First-principles data

AgNiNpO6 (space group P-31c, no. 163) was studied in DFT-HSE06, where its largest absolute integrated magnetization in any Ni atomic sphere equals 1.47 μ_B, its largest absolute integrated magnetization in any Ag atomic sphere equals 0.67 μ_B and its largest absolute integrated magnetization in any O atomic sphere equals 0.15 μ_B. Rb3TlPa2Se6 (space group C2/m, no. 12) was studied in r²SCAN+rVV10, where its theoretical minimum direct energy gap equals 0.72 eV and its bandgap calculated with spin–orbit coupling (SOC) equals 0.56 eV. Y6AlBi2 (space group P-62m, no. 189) was studied in r²SCAN+rVV10, where its Bi 6p electron count per atom (filled states) equals 3.8 and its EF-referenced center of mass of the occupied Bi 6p partial DOS equals -3.24 eV. La2Ta2O7F2 (space group C2/m) was studied in DFT-r2SCAN, where its incompressibility equals 132 GPa. SrPd (space group Cmcm) was studied in DFT-r2SCAN, where its CIELAB lightness L* equals 72, its colour parameter a* equals 1, its b* (CIELAB color) equals 1 and its chroma (C*ab) equals 2. Within r²SCAN+rVV10, Cs5H4Br (space group C2/m, no. 12) is found to have an atomic volume of 34.5 A^3/atom. ScV6Sn6 (space group P6/mmm, no. 191) was studied in DFT-r2SCAN, where its density of states at the Fermi energy including spin-orbit interaction equals 0.30 per eV per atom. Within DFT-r2SCAN, Ca5LaAg6 (space group Cmmm) is found to have a shear modulus G of 18.5 GPa, a modulus of elasticity of 48.5 GPa, a Poisson's ratio ν of 0.31, a ρ_calc of 5.36 g cm⁻³, a K of 42.8 GPa and an elastic anisotropy index Aᵁ of 0.14.